Relaxed structures from a DFT study of an N vacancy near the interface of Si2N2O on Si(001)

They can include metastable forms and reference structures, such as a clean host or a free molecule. Learned potentials proposed many of the starting structures, and made any amorphous part.

A periodic cell (H8N49O25Si161, net moment 1 μB), relaxed in HSE06:
243
Lattice="11.5491 0 0 0 11.5491 0 -0.0578 0.2343 28.0609" pbc="T T T"
O 7.329 7.475 0.101
N 11.319 0.223 0.165
N 3.503 3.34 0.373
Si 9.498 3.899 0.739
Si 6.527 11.5 0.669
Si 5.863 7.648 0.847
Si 1.374 0.346 0.887
Si 5.099 3.703 0.941
Si 1.381 7.791 0.898
Si 9.698 0.1 0.985
Si 10.49 7.806 1.001
Si 2.083 4.027 1.16
Si 1.899 9.823 2.043
Si 5.816 1.813 2.119
Si 9.633 5.868 2.088
Si 5.957 9.654 2.093
Si 5.579 5.726 2.184
Si 9.531 2.055 2.266
Si 9.762 9.676 2.254
Si 1.678 2.087 2.419
Si 1.937 6 2.361
Si 7.647 5.821 3.442
Si 3.902 9.764 3.381
Si 3.814 1.916 3.493
Si 7.629 1.987 3.602
Si 11.489 5.781 3.596
Si 7.787 9.617 3.564
Si 0.099 9.752 3.618
Si 3.833 5.936 3.699
Si 11.369 2.042 3.752
Si 3.842 0.045 4.893
Si 3.848 3.884 4.872
Si 7.682 3.943 4.895
Si 7.693 7.704 4.913
Si -0.001 7.767 4.917
Si 3.88 7.903 4.921
Si 7.709 11.575 4.913
Si 11.526 0.074 5.018
Si 11.497 3.952 5.048
Si 1.941 0.068 6.3
Si 5.773 0.057 6.262
Si 1.947 3.893 6.274
Si 5.76 3.939 6.256
Si 9.559 3.938 6.331
Si 9.62 7.749 6.295
Si 1.939 7.785 6.275
Si 5.785 7.802 6.306
Si 9.592 11.591 6.335
Si 5.784 2.007 7.612
Si 1.964 5.825 7.615
Si 5.762 5.842 7.649
Si 1.945 1.994 7.652
Si 9.603 1.994 7.659
Si 9.613 5.837 7.686
Si 1.919 9.696 7.659
Si 5.784 9.721 7.671
Si 9.597 9.672 7.686
Si 0.003 1.994 8.992
Si 3.87 2.018 8.995
Si 7.686 2.001 9.012
Si 0.036 5.794 8.983
Si 3.846 5.815 9.022
Si 7.688 5.829 9.035
Si 0.002 9.685 9.022
Si 3.85 9.71 9.024
Si 7.684 9.716 9.059
Si 0.036 7.716 10.321
Si 3.852 7.753 10.341
Si 0.009 0.089 10.362
Si 3.864 0.121 10.367
Si 7.698 0.115 10.41
Si 0.026 3.889 10.396
Si 3.846 3.896 10.42
Si 7.702 3.891 10.415
Si 7.691 7.761 10.366
Si 9.652 0.101 11.738
Si 1.939 0.155 11.722
Si 5.762 7.706 11.699
Si 9.662 7.74 11.654
Si 1.941 7.752 11.703
Si 5.761 0.12 11.765
Si 1.922 3.885 11.818
Si 5.771 3.868 11.786
Si 9.653 3.876 11.771
Si 9.603 5.851 13.047
Si 1.937 9.738 12.962
Si 5.766 9.66 12.963
Si 9.706 9.668 12.984
Si 5.768 5.798 13.11
Si 1.94 5.859 13.117
Si 5.765 1.998 13.249
Si 9.711 1.965 13.2
Si 1.92 1.98 13.266
Si 7.729 9.54 14.205
Si 3.841 9.651 14.287
Si 7.704 5.767 14.449
Si 11.507 5.989 14.388
Si 0.077 9.874 14.357
Si 7.777 1.922 14.527
Si 3.869 5.764 14.506
Si 0.024 2.019 14.734
Si 3.831 1.968 14.692
Si 7.781 11.356 15.607
Si 7.631 7.735 15.713
Si 3.803 7.776 15.693
Si -0.003 7.994 15.668
Si -0.005 4.187 15.849
Si 3.961 11.391 15.828
Si 7.824 3.883 15.881
Si 3.79 3.969 16.094
Si 0.08 11.523 16.099
Si 9.57 8.223 16.911
Si 5.96 10.641 16.883
Si 5.679 8.137 17.032
Si 1.877 7.825 17.058
Si 5.895 3.627 17.189
Si 9.469 11.124 17.22
Si 9.712 4.416 17.307
Si 1.762 4.661 17.346
Si 2.174 11.032 17.331
N 1.682 6.31 18.029
N 1.982 9.36 17.963
O 9.311 0.992 18.073
N 9.114 9.584 18.055
N 6.086 2.135 18.197
H 10.002 3.348 18.287
O 5.323 7.211 18.382
Si 9.745 6.571 18.453
O 1.357 3.653 18.581
N 6.267 4.632 18.606
Si 6.154 0.451 18.718
N 8.235 7.156 19.07
Si 3.234 0.255 19.412
Si 5.455 5.923 19.379
Si 8.815 1.465 19.531
Si 1.386 2.331 19.529
Si 6.556 3.192 19.479
Si 8.282 8.848 19.464
N 10.987 6.996 19.647
Si 1.614 9.419 19.636
N 4.835 11.224 19.602
N 3.094 1.979 19.725
Si 1.096 6.554 19.683
N 7.476 0.46 19.891
N 4.037 5.083 19.905
H 7.854 6.669 19.875
O 6.794 9.384 19.91
O 0.03 9.588 19.946
N 8.144 3.002 20.008
N 2.079 7.908 20.328
O 10.066 1.249 20.532
Si 3.941 3.315 20.486
N 2.361 10.725 20.465
O 5.509 2.95 20.712
Si 10.808 8.366 20.7
Si 5.491 10.017 20.729
N 1.325 5.365 20.833
O 6.187 6.433 20.801
N 9.201 8.787 20.931
N 0.655 2.63 21.09
Si 3.01 5.442 21.21
N 4.704 8.591 21.401
Si 7.459 0.308 21.605
Si 10.708 2.168 21.711
Si 8.273 3.249 21.725
N 3.011 3.821 21.8
Si 3.058 8.122 21.768
O 9.857 3.56 21.912
Si 1.296 3.991 21.865
N 6 11.102 21.995
H 7.417 4.354 22.14
Si 5.874 7.435 22.076
O 11.477 8.181 22.171
Si 2.355 10.835 22.164
N 8.687 10.966 22.354
N 7.963 1.736 22.522
N 3.095 6.569 22.477
Si 8.659 9.28 22.475
O 3.576 0.191 22.622
N 7.147 8.447 22.717
O 1.034 11.486 22.79
N 2.527 9.301 22.876
Si 5.076 0.316 23.19
N 10.682 1.448 23.285
Si 9.081 0.702 23.438
N 5.14 2.021 23.373
H 6.027 2.499 23.418
N 0.813 4.339 23.51
N 5.379 6.388 23.463
H 6.759 8.767 23.604
Si 11.075 8.079 23.738
Si 0.776 1.099 23.89
O 7.941 6.036 23.864
N 9.706 9.124 23.913
N 2.169 2.138 23.967
Si 3.773 5.974 23.978
N 10.514 6.513 23.985
Si 3.857 2.604 24.285
N 3.492 4.312 24.401
Si 11.315 5.146 24.513
Si 6.521 5.972 24.613
Si 2.188 9.377 24.553
Si 1.896 3.685 24.684
Si 9.187 5.934 24.843
N 0.888 8.228 24.798
N 5.332 11.367 24.798
H 1.784 10.714 24.877
N 8.481 11.554 24.93
N 9.879 4.364 25.062
H 5.146 10.425 25.112
O 6.547 4.485 25.257
Si 9.185 10.029 25.285
N 3.19 6.777 25.4
O 0.558 0.702 25.452
O 3.466 9.287 25.626
O 6.421 7.13 25.758
Si 1.503 7.025 25.878
N 4.112 2.099 25.964
N 0.627 5.602 25.964
Si 5.397 0.986 26.053
N 6.851 1.958 26.141
O 8.075 9.183 26.124
N 9.78 1.729 26.326
N 1.635 3.292 26.347
O 8.877 6.668 26.258
O 10.399 10.488 26.273
Si 8.241 0.98 26.384
Si 10.964 0.47 26.541
Si 9.761 3.421 26.471
Si 6.875 3.621 26.615
Si 7.678 7.703 26.608
Si 3.552 7.976 26.603
Si 2.937 2.46 27.149
Si 0.787 4.445 27.292
N 8.37 3.862 27.39
N 1.998 7.748 27.369
O 5.445 11.672 27.446
O 5.79 4.225 27.606
N 10.791 3.953 27.724
O 4.709 8.066 27.695
H 10.017 8.169 27.653
O 2.387 1.043 27.783
N 8.131 0.296 28.018

A periodic cell (H8N49O25Si161, charge -1), relaxed in HSE06:
243
Lattice="11.5491 0 0 0 11.5491 0 -0.0578 0.2343 28.0609" pbc="T T T"
O 7.331 7.475 0.1
N 11.322 0.222 0.162
N 3.505 3.34 0.369
Si 9.504 3.898 0.734
Si 6.53 11.502 0.666
Si 5.865 7.645 0.842
Si 1.375 0.349 0.881
Si 5.099 3.701 0.94
Si 1.385 7.788 0.892
Si 9.701 0.1 0.979
Si 10.492 7.806 1.002
Si 2.083 4.028 1.149
Si 1.901 9.823 2.038
Si 5.818 1.813 2.12
Si 9.637 5.866 2.087
Si 5.959 9.654 2.089
Si 5.581 5.725 2.183
Si 9.535 2.055 2.263
Si 9.765 9.678 2.253
Si 1.68 2.09 2.414
Si 1.939 5.998 2.358
Si 7.65 5.82 3.441
Si 3.904 9.764 3.38
Si 3.815 1.916 3.492
Si 7.632 1.987 3.601
Si 11.493 5.781 3.595
Si 7.789 9.617 3.562
Si 0.102 9.752 3.616
Si 11.373 2.042 3.749
Si 3.835 5.935 3.697
Si 3.844 0.045 4.893
Si 3.851 3.884 4.872
Si 7.685 3.942 4.896
Si 7.696 7.705 4.912
Si 0.003 7.768 4.916
Si 3.882 7.902 4.921
Si 7.711 11.576 4.913
Si 11.53 0.075 5.017
Si 11.5 3.951 5.048
Si 1.944 0.069 6.302
Si 5.775 0.058 6.264
Si 1.95 3.894 6.276
Si 5.763 3.939 6.257
Si 9.563 3.938 6.331
Si 9.623 7.749 6.295
Si 1.942 7.786 6.277
Si 5.788 7.802 6.307
Si 9.596 11.592 6.335
Si 5.787 2.008 7.615
Si 1.967 5.826 7.617
Si 1.948 1.995 7.655
Si 9.607 1.995 7.661
Si 5.765 5.842 7.651
Si 9.617 5.838 7.687
Si 1.922 9.697 7.662
Si 5.787 9.721 7.674
Si 9.601 9.673 7.686
Si 0.006 1.996 8.996
Si 3.873 2.02 8.999
Si 7.689 2.003 9.014
Si 0.039 5.795 8.986
Si 3.849 5.816 9.026
Si 7.693 5.829 9.036
Si 0.005 9.687 9.025
Si 3.853 9.711 9.028
Si 7.689 9.718 9.061
Si 0.039 7.716 10.325
Si 3.854 7.754 10.346
Si 0.012 0.09 10.367
Si 3.866 0.122 10.371
Si 7.702 0.117 10.412
Si 0.03 3.89 10.401
Si 3.849 3.898 10.426
Si 7.708 3.893 10.419
Si 7.697 7.761 10.367
Si 9.654 0.103 11.743
Si 1.941 0.157 11.728
Si 5.768 7.71 11.7
Si 9.666 7.739 11.66
Si 1.941 7.755 11.709
Si 5.766 0.124 11.767
Si 1.925 3.886 11.826
Si 5.777 3.871 11.789
Si 9.659 3.875 11.779
Si 1.93 9.741 12.969
Si 5.766 9.663 12.963
Si 9.708 9.668 12.987
Si 5.776 5.803 13.112
Si 1.942 5.861 13.124
Si 9.611 5.851 13.057
Si 9.722 1.964 13.212
Si 1.923 1.982 13.275
Si 5.771 2.002 13.253
Si 7.729 9.543 14.205
Si 3.841 9.662 14.287
Si 11.513 5.986 14.405
Si 0.07 9.895 14.366
Si 7.782 1.923 14.533
Si 3.877 5.771 14.507
Si 7.709 5.768 14.457
Si 3.839 1.974 14.695
Si 0.032 2.019 14.755
Si 7.788 11.355 15.612
Si 7.631 7.741 15.717
Si 3.802 7.787 15.691
Si -0.002 8.006 15.663
Si 3.953 11.398 15.83
Si 7.832 3.883 15.891
Si 0.019 4.185 15.874
Si 3.795 3.979 16.094
Si 0.099 11.533 16.133
Si 9.573 8.23 16.913
Si 5.957 10.652 16.883
Si 5.677 8.147 17.034
Si 1.875 7.842 17.059
Si 5.896 3.627 17.192
Si 9.476 11.136 17.232
Si 9.723 4.415 17.315
Si 1.783 4.67 17.385
Si 2.178 11.057 17.364
N 1.687 6.337 18.02
N 1.98 9.368 17.962
O 9.27 1.001 18.072
N 9.117 9.589 18.056
N 6.083 2.139 18.197
H 10.005 3.348 18.298
O 5.323 7.219 18.38
Si 9.751 6.574 18.452
O 1.446 3.729 18.644
N 6.255 4.638 18.604
Si 6.139 0.455 18.726
N 8.238 7.16 19.061
Si 1.263 2.192 19.346
Si 3.22 0.272 19.408
Si 5.433 5.923 19.378
Si 8.795 1.471 19.539
Si 6.529 3.198 19.489
Si 8.283 8.85 19.463
N 10.991 6.998 19.643
Si 1.621 9.423 19.637
N 4.831 11.218 19.603
N 3.071 1.972 19.695
Si 1.104 6.552 19.682
N 7.459 0.462 19.898
N 4.016 5.097 19.896
H 7.84 6.667 19.852
O 6.796 9.38 19.913
O 0.034 9.59 19.946
N 8.119 3.007 20.017
N 2.079 7.91 20.329
Si 3.885 3.288 20.446
N 2.381 10.71 20.474
O 10.013 1.239 20.564
O 5.472 2.964 20.705
Si 10.815 8.367 20.695
Si 5.483 10.018 20.721
O 6.186 6.431 20.795
N 1.315 5.385 20.853
N 9.205 8.784 20.929
N 0.642 2.614 21.056
Si 3.001 5.431 21.215
N 4.705 8.589 21.401
Si 7.449 0.305 21.609
Si 10.716 2.177 21.696
Si 8.259 3.241 21.734
N 3.005 3.812 21.794
Si 1.284 3.959 21.814
Si 3.058 8.119 21.765
O 9.838 3.556 21.927
N 5.995 11.089 22.002
Si 5.873 7.433 22.068
H 7.396 4.338 22.159
O 11.477 8.183 22.17
Si 2.353 10.83 22.163
N 8.678 10.96 22.359
N 7.942 1.73 22.535
N 3.1 6.568 22.478
Si 8.659 9.276 22.471
N 7.149 8.439 22.714
O 3.568 11.726 22.657
O 1.03 11.467 22.801
N 2.528 9.294 22.879
Si 5.076 0.303 23.195
N 10.677 1.448 23.28
Si 9.081 0.704 23.429
N 5.145 2.006 23.382
H 6.026 2.496 23.372
N 0.816 4.333 23.494
N 5.382 6.387 23.464
H 6.751 8.778 23.588
Si 11.078 8.076 23.734
Si 0.769 1.101 23.875
O 7.946 6.037 23.87
N 9.707 9.12 23.913
N 2.171 2.128 23.968
Si 3.774 5.968 23.969
N 10.517 6.51 23.981
Si 3.856 2.6 24.271
N 3.497 4.307 24.398
Si 11.321 5.137 24.494
Si 2.188 9.376 24.55
Si 6.523 5.973 24.61
Si 1.896 3.681 24.66
Si 9.195 5.933 24.844
N 0.888 8.227 24.799
N 5.342 11.359 24.807
H 1.784 10.708 24.89
N 8.486 11.554 24.931
N 9.882 4.363 25.061
H 5.145 10.421 25.126
O 6.55 4.488 25.261
Si 9.189 10.029 25.28
O 0.556 0.706 25.445
N 3.191 6.768 25.4
O 3.468 9.28 25.629
O 6.424 7.128 25.761
Si 1.502 7.02 25.871
Si 5.399 0.988 26.047
N 4.115 2.099 25.959
N 0.618 5.604 25.96
N 6.855 1.958 26.147
O 8.08 9.184 26.128
N 9.78 1.729 26.335
N 1.64 3.297 26.336
O 8.884 6.669 26.261
O 10.401 10.485 26.276
Si 8.243 0.977 26.379
Si 10.966 0.469 26.532
Si 9.765 3.422 26.468
Si 6.88 3.621 26.613
Si 7.683 7.703 26.605
Si 3.552 7.968 26.598
Si 2.938 2.464 27.135
Si 0.789 4.447 27.277
N 8.375 3.865 27.39
N 1.998 7.741 27.367
O 5.444 11.681 27.45
O 5.799 4.224 27.611
N 10.797 3.95 27.724
O 4.706 8.058 27.696
H 10.016 8.17 27.656
O 2.387 1.048 27.78
N 8.132 0.294 28.018

A periodic cell (H16N99O50Si322, charge +1), relaxed in HSE06:
487
Lattice="11.5491 11.5491 0 -11.5491 11.5491 0 -0.0578 0.2343 28.0609" pbc="T T T"
O -4.226 7.503 0.096
O 7.331 7.471 0.086
N -0.229 11.774 0.145
N 11.326 11.754 0.22
N 3.497 14.878 0.355
N -8.022 14.843 0.462
Si -5.008 11.488 0.661
Si 6.526 11.501 0.695
Si -2.048 15.45 0.715
Si -2.084 3.912 0.776
Si -5.693 7.649 0.848
Si 5.88 7.639 0.861
Si 1.362 7.755 0.927
Si 1.373 11.883 0.874
Si 5.089 15.249 0.932
Si 1.361 19.314 0.888
Si -1.075 7.8 1.018
Si -1.848 11.648 0.965
Si 9.689 11.642 1.024
Si -10.174 11.833 0.968
Si -6.411 15.236 0.979
Si -1.077 19.352 1.005
Si 2.07 15.565 1.13
Si 2.119 3.985 1.271
Si 1.895 9.809 2.037
Si -1.938 5.875 2.115
Si 5.956 9.648 2.104
Si -5.597 9.652 2.096
Si -9.661 9.771 2.081
Si -5.717 13.339 2.136
Si 5.808 13.367 2.126
Si -1.925 17.41 2.085
Si 5.594 5.722 2.201
Si -2.016 13.604 2.247
Si 5.57 17.272 2.179
Si -2.03 2.056 2.286
Si -1.793 9.683 2.252
Si 1.919 17.529 2.349
Si -1.799 21.212 2.276
Si 1.928 5.988 2.407
Si 1.671 13.63 2.403
Si 1.674 2.038 2.485
Si -7.648 9.755 3.394
Si 3.895 9.759 3.381
Si -3.925 5.823 3.456
Si -7.722 13.452 3.517
Si 3.8 13.466 3.488
Si -3.898 17.367 3.456
Si -0.079 5.775 3.62
Si -3.767 9.618 3.565
Si 7.777 9.614 3.581
Si 0.092 9.75 3.615
Si -3.905 13.531 3.605
Si 7.614 13.541 3.614
Si -0.072 17.324 3.594
Si 0.082 21.282 3.643
Si 3.841 5.936 3.714
Si -0.185 13.59 3.739
Si 3.816 17.481 3.686
Si -0.203 2.037 3.784
Si -3.883 3.946 4.907
Si -3.871 7.71 4.918
Si -0.015 7.772 4.923
Si -7.683 7.892 4.922
Si 3.872 7.907 4.928
Si -7.715 11.584 4.908
Si -3.843 11.575 4.917
Si 3.829 11.595 4.888
Si 7.695 11.579 4.921
Si -7.706 15.431 4.882
Si 3.83 15.433 4.865
Si -3.872 15.487 4.901
Si -3.865 19.252 4.925
Si -0.019 19.301 4.93
Si -0.032 11.626 5.011
Si 11.508 11.613 5.035
Si -0.067 15.496 5.045
Si -0.069 3.95 5.071
Si -2.009 3.941 6.344
Si 1.938 3.896 6.282
Si -5.781 7.802 6.305
Si -1.946 7.753 6.298
Si 1.926 7.789 6.276
Si 5.773 7.807 6.311
Si -9.622 11.619 6.307
Si -5.782 11.61 6.263
Si -1.962 11.595 6.335
Si 1.928 11.623 6.295
Si 5.756 11.61 6.261
Si 9.573 11.591 6.348
Si 1.93 15.446 6.271
Si -5.795 15.492 6.258
Si -1.999 15.49 6.337
Si 5.738 15.489 6.252
Si -1.945 19.297 6.308
Si 1.924 19.332 6.278
Si 1.948 5.832 7.617
Si 5.747 5.848 7.649
Si 1.927 13.548 7.649
Si -5.781 13.562 7.61
Si 5.764 13.56 7.61
Si 1.942 17.375 7.616
Si 5.737 17.391 7.641
Si -1.956 5.845 7.691
Si -9.65 9.697 7.66
Si -5.785 9.725 7.664
Si -1.966 9.679 7.684
Si 1.903 9.703 7.656
Si 5.768 9.728 7.671
Si 9.578 9.673 7.696
Si -9.621 13.546 7.658
Si -1.959 13.547 7.662
Si 9.585 13.546 7.668
Si -1.957 17.39 7.696
Si -0.014 2.002 8.996
Si -3.892 5.829 9.023
Si 0.017 5.803 8.982
Si 3.833 5.825 9.019
Si -7.718 9.718 9.017
Si -3.888 9.728 9.044
Si -0.014 9.695 9.017
Si 3.834 9.721 9.019
Si -7.694 13.575 8.994
Si -3.883 13.565 9.007
Si -0.012 13.553 8.993
Si 3.851 13.576 8.991
Si 7.662 13.554 9.012
Si -3.886 17.396 9.041
Si 0.015 17.352 8.987
Si 3.825 17.37 9.018
Si -0.016 21.241 9.025
Si 7.661 9.722 9.063
Si 0.017 7.728 10.316
Si -3.9 7.768 10.334
Si 3.841 7.766 10.333
Si 0.012 19.275 10.327
Si 3.826 19.311 10.33
Si -0.012 0.096 10.364
Si 0.003 3.9 10.396
Si 7.664 7.776 10.382
Si -0.009 11.647 10.359
Si -7.705 11.677 10.362
Si -3.882 11.677 10.393
Si 3.845 11.68 10.362
Si 7.672 11.669 10.409
Si 0.003 15.449 10.398
Si 7.672 15.446 10.411
Si -7.723 15.457 10.415
Si -3.875 15.458 10.41
Si 3.824 15.454 10.416
Si -1.936 7.743 11.607
Si -5.816 7.724 11.683
Si 5.731 7.737 11.719
Si 1.931 7.768 11.686
Si -9.628 11.715 11.716
Si -1.932 11.669 11.712
Si 1.923 11.718 11.717
Si 9.624 11.653 11.731
Si -1.91 19.305 11.663
Si 1.921 19.315 11.698
Si -1.926 3.885 11.76
Si 1.903 3.901 11.81
Si -5.809 11.68 11.758
Si 5.738 11.684 11.765
Si -5.803 15.44 11.782
Si 1.902 15.449 11.814
Si 5.744 15.427 11.785
Si -1.927 15.45 11.761
Si -1.918 9.669 12.921
Si 1.928 9.749 12.949
Si -1.989 5.874 13.015
Si -5.82 9.67 12.957
Si 5.727 9.695 12.991
Si -9.635 9.752 12.957
Si -1.874 21.231 12.996
Si 1.926 5.88 13.1
Si -5.805 17.368 13.114
Si -1.962 17.418 13.056
Si 1.926 17.423 13.111
Si 5.747 17.369 13.091
Si -1.88 1.97 13.181
Si -1.884 13.538 13.173
Si -5.81 13.565 13.233
Si -9.65 13.544 13.254
Si 1.9 13.546 13.26
Si 5.73 13.557 13.251
Si -3.861 9.546 14.194
Si 7.697 9.565 14.223
Si 0.004 9.855 14.244
Si -0.077 6.028 14.328
Si -7.739 9.675 14.29
Si 3.803 9.712 14.331
Si -3.877 5.785 14.436
Si -0.048 17.554 14.389
Si 0.058 21.436 14.354
Si 3.845 5.796 14.51
Si -3.809 13.493 14.517
Si 7.742 13.484 14.522
Si -3.868 17.342 14.452
Si 3.861 17.342 14.492
Si -0.015 2.022 14.692
Si -7.735 13.536 14.677
Si 3.801 13.529 14.705
Si -0.023 13.598 14.684
Si -0.038 8.027 15.615
Si -3.852 11.369 15.585
Si 7.727 11.381 15.628
Si -0.076 4.204 15.741
Si -3.932 7.747 15.714
Si 3.804 7.815 15.699
Si -3.939 19.307 15.729
Si 3.794 19.347 15.691
Si -0.004 19.56 15.673
Si -7.629 11.422 15.827
Si 0.003 15.748 15.844
Si -3.76 3.901 15.867
Si 3.833 11.438 15.919
Si -0.085 11.5 15.929
Si -3.743 15.455 15.875
Si 3.774 3.981 16.081
Si 3.808 15.548 16.075
Si 0.048 23.096 16.082
Si -1.984 8.225 16.905
Si -5.646 10.663 16.89
Si 5.891 10.683 16.909
Si -1.985 19.792 16.903
Si 1.851 7.895 16.99
Si -5.882 8.165 17.031
Si 5.665 8.154 17.073
Si 1.881 19.399 17.065
Si 1.686 4.641 17.199
Si -2.153 11.116 17.151
Si 9.449 11.144 17.216
Si -5.665 15.218 17.201
Si 5.892 15.213 17.222
Si -1.858 4.434 17.26
Si -9.41 11.095 17.332
Si 1.847 11.103 17.254
Si -1.831 15.98 17.29
Si 1.803 16.186 17.321
N 1.665 6.319 17.873
N 1.902 9.434 17.957
N -2.444 9.595 18.037
O -2.238 12.536 18.006
N 1.702 17.848 18.023
N 1.989 20.959 17.966
N 9.109 9.601 18.052
O 9.345 12.552 18.092
H -1.558 3.346 18.208
N -5.447 13.721 18.187
O 1.159 3.516 18.343
N 6.101 13.741 18.264
H -1.511 14.912 18.256
Si -1.783 6.57 18.443
O 5.328 7.21 18.426
O -6.225 7.255 18.396
Si -1.787 18.136 18.436
O 1.51 15.041 18.482
N 1.936 12.196 18.613
N -5.234 16.199 18.628
N 6.301 16.238 18.617
Si -5.423 12.043 18.712
Si 6.176 12.046 18.74
N -3.285 7.171 19.074
N -3.289 18.716 19.073
Si 5.538 5.942 19.441
Si -8.393 11.993 19.432
Si 1.728 13.748 19.421
Si 5.491 17.527 19.402
Si 1.17 6.49 19.533
Si -3.26 8.869 19.461
Si 8.295 8.859 19.463
Si -2.693 12.977 19.481
Si 8.874 13.048 19.549
Si -4.881 14.745 19.453
Si 6.634 14.817 19.506
N -0.499 6.942 19.639
N 4.864 11.215 19.611
N -6.774 11.351 19.621
N -0.544 18.568 19.631
Si 1.619 21.024 19.637
Si 1.662 9.398 19.659
Si 3.313 11.874 19.712
N -8.458 13.789 19.746
Si 1.111 18.116 19.663
Si 1.608 3.319 19.885
H -3.653 6.687 19.886
O -4.75 9.439 19.919
O 6.807 9.39 19.923
N -4.072 12.034 19.865
N 7.515 12.05 19.904
N -3.286 14.545 19.942
H -3.629 18.239 19.901
O 0.03 21.167 19.945
O 0.093 9.566 20.037
N 3.361 13.582 19.986
N 8.227 14.597 20.011
N 4.102 16.684 19.985
N 4.203 5.07 20.09
N 2.109 7.826 20.29
N 2.084 19.495 20.326
N 1.537 5.045 20.375
N -9.233 10.829 20.464
O -1.427 12.699 20.451
O 10.158 12.874 20.529
N 2.534 10.569 20.589
Si -7.386 14.883 20.567
Si -0.7 8.309 20.706
Si 5.501 9.999 20.745
Si -6.076 10.091 20.719
Si 4.103 14.963 20.654
Si -0.727 19.932 20.689
O -5.307 6.504 20.806
O -5.846 14.448 20.757
O 5.692 14.669 20.836
N 1.34 16.886 20.778
O -5.236 18.025 20.83
N -2.312 8.768 20.921
N 0.794 14.054 20.927
N -2.336 20.349 20.935
Si 2.998 17.037 21.231
N 0.824 2.586 21.276
Si 2.968 5.329 21.251
N -6.84 8.643 21.401
N 4.713 8.557 21.426
Si -4.078 11.895 21.584
Si 7.476 11.881 21.609
Si -0.71 13.614 21.584
Si -0.762 2.211 21.739
Si -3.123 14.798 21.657
Si 8.338 14.83 21.734
Si 3.057 8.056 21.762
O -1.518 15.036 21.784
Si 1.329 15.468 21.772
Si 3.063 19.709 21.769
O -1.621 3.586 21.937
N 3.198 3.763 21.921
N 3.045 15.443 21.865
N 6.017 11.11 21.998
N -5.558 11.181 21.988
Si -5.663 7.485 22.077
Si 5.921 7.453 22.09
H -3.895 15.963 22.072
H -4.016 4.413 22.168
O -0.057 8.069 22.184
Si -9.206 10.876 22.164
O -0.055 19.744 22.157
Si 2.405 10.716 22.265
N -2.86 10.973 22.32
N 8.707 10.99 22.361
N 2.981 6.489 22.48
Si -2.868 9.289 22.451
Si 8.683 9.301 22.48
N -3.521 13.317 22.48
N 7.992 13.314 22.523
N 3.071 18.165 22.495
Si 1.749 3.202 22.574
O -7.994 11.813 22.602
N -4.391 8.486 22.721
N 7.163 8.483 22.743
O 1.076 11.418 22.805
O 3.601 11.624 22.774
N -9.008 9.347 22.875
O -10.528 11.471 22.859
N 2.533 9.174 22.951
Si 5.119 11.837 23.235
Si -6.493 11.922 23.189
N -0.802 12.955 23.198
N -0.854 1.471 23.324
Si -2.421 12.258 23.388
Si 9.085 12.272 23.449
N 5.138 13.55 23.365
H 6.018 14.046 23.363
H -5.586 14.141 23.427
N 0.796 15.824 23.428
N -6.166 6.402 23.45
N 5.363 6.4 23.451
N -6.453 13.625 23.466
N 0.937 4.309 23.609
H -4.778 8.846 23.592
H 6.763 8.842 23.609
Si -0.476 8.042 23.747
Si -0.462 19.621 23.72
O -3.587 6.058 23.884
N -1.819 9.117 23.888
Si 0.811 12.621 23.864
N -9.423 13.722 23.92
N 2.19 13.673 23.938
O -3.626 17.583 23.853
N -1.037 18.052 23.936
N -1.817 20.684 23.913
Si 0.722 1.046 23.974
Si 3.769 6.012 23.969
N -1.015 6.473 24.041
Si 3.776 17.528 23.973
Si 3.862 14.148 24.286
Si -0.257 5.054 24.445
Si -7.723 14.2 24.419
N 3.493 15.862 24.412
Si -0.24 16.66 24.425
N 3.509 4.367 24.56
Si -5.025 5.987 24.605
Si 2.162 9.315 24.614
Si 1.886 15.228 24.645
Si -5.04 17.526 24.611
Si 2.187 20.923 24.553
N -6.243 11.37 24.779
N 5.422 11.355 24.836
Si -2.36 17.483 24.812
N 0.901 19.758 24.776
Si -2.361 5.917 24.883
N 0.847 8.173 24.858
H 1.7 10.643 24.875
H -9.781 10.695 24.917
N -3.042 11.562 24.888
N 8.512 11.57 24.944
N -1.682 15.905 25.013
Si 1.893 4.055 25.064
N -1.671 4.334 25.081
H -6.438 10.423 25.074
H 5.227 10.418 25.159
Si -2.345 10.034 25.257
Si 9.208 10.036 25.288
O -5.031 16.041 25.258
O 6.563 16.047 25.253
N 3.2 6.837 25.378
O 0.566 12.252 25.428
N 3.204 18.323 25.4
O -10.947 12.264 25.54
O -8.089 9.282 25.632
O 6.42 7.144 25.747
O 3.404 9.325 25.736
O -5.121 7.138 25.757
Si 1.51 18.546 25.848
N 0.847 5.395 25.882
Si 1.523 6.98 25.883
N 0.657 17.102 25.872
Si -6.146 12.514 26.049
N -7.478 13.595 26.024
N 4.122 13.631 25.956
O -3.449 9.178 26.097
O 8.091 9.189 26.118
Si 5.419 12.538 26.075
N -4.705 13.501 26.124
N 6.869 13.515 26.154
O -2.665 18.222 26.227
O -2.666 6.657 26.29
O -1.137 10.491 26.251
N -1.764 13.285 26.299
N 1.633 14.806 26.314
O -1.126 22.037 26.283
Si -3.301 12.528 26.354
Si 8.252 12.528 26.409
N 9.802 13.273 26.379
Si -1.793 14.979 26.437
N 1.66 3.176 26.501
Si -1.791 3.413 26.508
Si -0.577 12.026 26.519
Si -3.866 7.713 26.608
Si 10.975 12.008 26.605
Si -4.68 15.164 26.607
Si 6.874 15.18 26.615
Si -3.862 19.256 26.595
Si 3.54 19.518 26.608
Si 3.535 7.98 26.651
Si 2.934 13.993 27.132
Si 0.792 15.976 27.242
Si -8.582 13.921 27.285
N -3.184 3.871 27.404
Si 0.805 4.354 27.431
N 1.983 7.649 27.399
O -6.091 11.652 27.437
N -3.182 15.417 27.363
N 1.976 19.269 27.355
O 5.446 11.686 27.472
O -5.777 15.735 27.606
O 5.783 15.78 27.598
O 4.699 8.043 27.726
O -6.857 8.063 27.703
H -1.525 8.158 27.661
N -0.764 15.526 27.683
H -1.556 19.724 27.659
N -0.779 3.998 27.753
O 2.39 12.576 27.772
O -9.112 12.497 27.89
N -3.411 11.843 27.991
N 8.133 11.842 28.037
